compound  symmetry  case  theory  result
monoclinic Pb3Sn3Se2Te4  C2/m  ε_biax = +3% in the (010) plane  SevenNet-0 (machine-learned potential)  energy relative to the unstrained cell 11.44 meV/atom; mean in-plane stress, positive in tension 1.857 GPa
orthorhombic P  Amm2  +2% equibiaxial strain in (001), other strain components zero  r²SCAN+D3(BJ)  energy relative to the unstrained cell 6.069 meV/atom; mean in-plane stress, positive in tension 2.281 GPa
TiAuIn2  P4/mmm  -3.6% uniaxial strain along [001], other dimensions held  PET-OMat-S (machine-learned potential)  energy relative to the unstrained cell 11.39 meV/atom; uniaxial stress, positive in tension -5.143 GPa
tetragonal BaO2  -  shear strain of +4.5% between the [001] and [110] directions  PBEsol  energy relative to the unstrained cell 3.158 meV/atom; shear stress 1.400 GPa
BeZnSeTe  Pmm2  +1.5% uniaxial strain along [001], other dimensions held  PBEsol  energy relative to the unstrained cell 1.153 meV/atom; uniaxial stress, positive in tension 1.404 GPa
GeGa2O4  Ama2  +2% biaxial strain in the (010) plane, other dimensions held  MACE-MPA-0 (machine-learned potential)  energy relative to the unstrained cell 5.302 meV/atom; mean in-plane stress, positive in tension 2.707 GPa
chalcopyrite AgInSe2  -  -4.5% strain along the [110] axis, no transverse cell relaxation  GAM  energy relative to the unstrained cell 12.23 meV/atom; uniaxial stress, positive in tension -2.754 GPa
orthorhombic Pb3CdTe4  Pmmm  ε_biax = +1% in the (001) plane  PET-OMAD-S (machine-learned potential)  energy relative to the unstrained cell 1.437 meV/atom; mean in-plane stress, positive in tension 0.709 GPa
monoclinic NbP2  C2/m  ε_biax = -0.5% in the (001) plane  AM05  energy relative to the unstrained cell 0.869 meV/atom; mean in-plane stress, positive in tension -1.613 GPa
Ba4SrO5  I4/m  +2.25% shear strain between [110] and [001]  PBEsol  energy relative to the unstrained cell 1.150 meV/atom; shear stress 0.824 GPa
monoclinic Ag2Ga2SSe3  C2  ε_biax = -0.8% in the (001) plane  PBEsol  energy relative to the unstrained cell 0.699 meV/atom; mean in-plane stress, positive in tension -0.596 GPa
rhombohedral LiMgH3  R3c  shear strain of +2.25% between the [11-20] and [1-100] directions  r²SCAN  energy relative to the unstrained cell 0.517 meV/atom; shear stress 0.787 GPa